InGaAlAs$_{3}$ in Imm2 was studied in GGA-PBEsol, where its formation energy equals -0.30 eV/atom.

Within GGA-PBE, a sheet of HfZrSe4 in C2/m (1 layer) (remark: doubtful: it includes the strain energy of another functional's geometry) is found to have a formation energy of -1.35 eV/atom.

ZrS$_{2}$ in Pca2$_{1}$ was studied in MACE-MPA-0+D3(BJ) (machine-learned potential), where its formation energy equals -1.57 eV/atom. Measurements on ZrS2 (hexagonal, P-3m1) find a formation enthalpy of -577.4 kJ/mol (298 K).

Within r²SCAN+rVV10, a substitutional Ba impurity at the Sr site (Ba$_{\mathrm{Sr}}$) in rock-salt SrO (1 of 16 replaced) is found to have a calculated widest gap near the Fermi level of 3.439 eV and a calculated gap between filled and empty levels of 3.439 eV. As measured, undoped SrO (Fm-3m) has a band gap of 5.8 eV.

IrNiCuAl$_{3}$(1 1 0) surface in P4mm (4.2 Å thick layer) was studied in GGA-PBE, where its work function equals 4.76 eV.

ordered In$_{0.5}$Ga$_{0.25}$Al$_{0.25}$Sb$_{0.75}$As$_{0.25}$ in Pmm2 was studied in GGA-PBEsol, where its mean distance from As to its 4 nearest neighbours equals 2.594 Å.

A sheet of BiSbOS2 was studied in r²SCAN, where its energy of mixing from Sb2OS2 and Bi2OS2 as such sheets equals 3.941 meV/atom.

Within HSE06@PBE, a neutral O self-interstitial (O$_{\mathrm{i}}$) in InSi$_{2}$TaO$_{8}$ in I$\bar{4}$m2 (36 atoms per supercell) is found to have a calculated widest gap near the Fermi level of 5.111 eV and a calculated gap between filled and empty levels of 5.111 eV.

Within GGA-PBEsol, coloradoite (HgTe) is found to have a lattice constant a of 6.518 Å. In experiments on it, a = 6.44 Å (sphalerite).

Within optB86b-vdW, ReWMo$_{2}$P$_{4}$I$_{4}$ in Pm is found to have a calculated band gap of 0.00 eV.

Cs$_{2}$KCrF$_{6}$ in Fm$\bar{3}$m was studied in HSE, where its calculated band gap equals 5.96 eV.

Within GGA-PBE, Pb$_{6}$SeS$_{5}$(0 1 0) surface in C2/m (6.4 Å thick layer) is found to have a mean distance to the nearest neighbour of 2.851 Å, a distance between the film's outermost nuclei of 4.105 Å and a shortest distance between two atoms of 2.817 Å.